Computed values

Q: What does r2SCAN give for the point defect K(i) in ZnInGaO4 (space group #160)?
A: The nearest-neighbour K–O distance, charge state +1 is 2.28 angstrom.

Q: What does rev-vdW-DF2 give for MeCpH adsorbed on Pt(111) (MeCpH: 1-methylcyclopentadiene)?
A: The adsorption zero-point energy difference, adsorbed minus free state is 0.04 eV, the adsorbate net charge from Bader charge analysis is 0.18 e, the change in work function due to adsorption of one adsorbate per 1.29 nm² is -1.10 eV and the ω_max of the adsorbate (harmonic) is 3050 cm⁻¹.

Task: estimate the HISS + one-dimensional multiphonon theory with HSE06 coupling result for V(O)-Hf(Si) in alpha-quartz SiO2 (space group #154) (net spin moment: 0 μB for charge +2, 1 μB for charge +1, metastable defect configuration for charge +2) (remark: one charge is never the lowest (negative U); one vibration describes it poorly; the repulsion is overstated; such values missed their lab check badly, and real capture can be far faster).
Answer: hole capture cross-section σp at 300 K via direct multiphonon emission, defect charge q = +1 before capture 1.8e-24 cm²

Task: estimate the r2SCAN result for P(C)-F(C) in 4H-SiC (space group #186) (4H polytype, charge +1, C1 symmetry, atom: the defect's F, with 1 Si as neighbours).
Answer: single-atom spring constant k_max along the stiffest direction with all other atoms clamped 25.7 eV/Å², on-site force constant along the intermediate principal axis (all other atoms fixed) 3.79 eV/Å² and minimum principal value of the onsite force-constant tensor Φii (all other atoms clamped) 3.11 eV/Å²

Task: estimate the HSE06 result for the point defect Cr(Si) in beta-Si3N4 (space group #176) (total magnetization (μB): 1 for q = +1, 2 for q = 0) (remark: such values missed their lab check).
Answer: emission bandwidth at 0 K for electron capture by a center of charge +1 0.61 eV

Task: estimate the r2SCAN+rVV10 result for trisilylamine adsorbed on bare CoSi2(111), ending in a Si-Co-Si trilayer (not dissociated, surface concentration 0.91E14 cm-2) (remark: at best metastable, as a reacted form is lower in r2SCAN+rVV10).
Answer: Q_Bader(adsorbate), net -0.11 e and adsorbate-induced work-function shift, Δφ -1.03 eV

Task: estimate the LC-ωPBE-D3(BJ)/SMD//B3LYP-D4 result for the aqueous cleavage of the Sn-O bond of Sn(OH)3-OSn(OH)3 (a cluster model of SnO2) by oxalic acid (3 further explicit waters, etchant at 1 mol/L, an alternative to the lowest path found, a path on which the metal first binds the new group) (remark: this method missed its lab check; rough, as a constrained structure stands in for a saddle; the metal has fewer neighbors than in many solids, so may react far more easily than its film; the metal may hold too few waters; ωB97M-V's barriers on metals are below measured ones; forms with a further bridge, which can be much lower, were left out).
Answer: effective activation Gibbs energy at 25 °C (maximum rise above the lowest preceding minimum, reactants included) 60.0 kJ mol⁻¹

Q: What does optB88-vdW//r2SCAN+rVV10 give for the reaction Hf(NEtMe)4 → Hf(NEtMe)3* + NEtMe* (Hf(NEtMe)4 = tetrakis(ethylmethylamido)hafnium) on bare noncrystalline Al2O3 (simulation cell cross-section 1.11 nm²) (remark: r2SCAN+rVV10 missed its lab check on barriers; an unconfirmed saddle; crowded by its periodic images; includes a rearrangement of the surface; one patch of a glass that a learned potential made)?
A: The activation barrier from the adsorbed state is 1.12 eV.

Q: What does r2SCAN-D4//ωB97X-D3(BJ) give for the reaction PtOCl2(g) + e⁻ → PtOCl⁻(g) + Cl(g) (remark: not checked against measurements; a ground state's spin is unsure)?
A: The thermochemical threshold Eth(0 K) is -1.05 eV.

Q: What does r2SCAN give for Co on Si's site in diamond cubic Si (space group Fd-3m) (in its lowest form at each charge)?
A: The relaxation volume in charge state -2 with the Fermi level at the valence band maximum is -4.5 Å^3, the defect relaxation volume in charge state -2 at EF = E_CBM is 1.2 Å^3, the biaxial strain coefficient of the formation energy ((001) plane, tensile strain positive) in charge state -2, Fermi energy at the valence-band maximum is 34 meV/% and the strain sensitivity of the charged-state formation energy at the VBM, q = -2, uniaxial tensile stress along [110], signed per unit tensile strain is 16 meV/%.

Task: estimate the harmonic transition-state theory on rev-vdW-DF2 result for the surface step cyclo[CH(SiCl2)CHCHCHCH]* → cyclo[CH(SiCl)CHCHCHCH]* + Cl* on the Si-terminated C54-TiSi2(111) surface (remark: this method missed its lab check on barriers).
Answer: log10 k_fwd (s⁻¹) at 200 °C 11.2, log10 k_fwd (s⁻¹) at 300 °C 11.5, log10 k_fwd (s⁻¹) at 400 °C 11.7 and lg(k_rev/s⁻¹) at 300 °C, site-normalised, unit coverages 11.8

Q: What does r2SCAN+rVV10 give for a 4-atom Ta cluster on Al(111) (unreacted with the surface) (remark: this method missed its lab check; rests on an intact structure that is metastable against reacting with the surface)?
A: The energy of the heaped or upright form less the flat-lying form is 0.90 eV.